DFT results

[transition-state theory on optB88-vdW//r2SCAN+rVV10 (no better than guessing on published processes)] pristine TiN(100) compared to amorphous Si₃N₄ bearing NH₂ (4.3 nm⁻²) and NH (4.3 nm⁻²), initial uptake of bis(cyclopentadienyl)ruthenium after the inhibitor acetic acid (100 Pa; a full layer wherever it stays), precursor at 10 Pa (remark: r2SCAN+rVV10 missed its lab check on sticking probabilities; first steps on ideal surfaces, not a film's selectivity; one patch of a glass that a learned potential made; the limits are for a further step that takes 1 s or no time; the slab has a lower form; this approach missed its lab check on selectivity; uptake on TiN(100) may be too low): lower limit of lg(r_TiN(100)/r_Si₃N₄) at 150 °C = -10.6, lower limit of lg(r_TiN(100)/r_Si₃N₄) at 250 °C = -9.1, lower limit of lg(r_TiN(100)/r_Si₃N₄) at 350 °C = -7.4, upper bound on log10(r_TiN(100)/r_Si₃N₄) at 150 °C = -5.3, upper bound on log10(r_TiN(100)/r_Si₃N₄) at 250 °C = -4.1, upper bound on log10(r_TiN(100)/r_Si₃N₄) at 350 °C = -3.3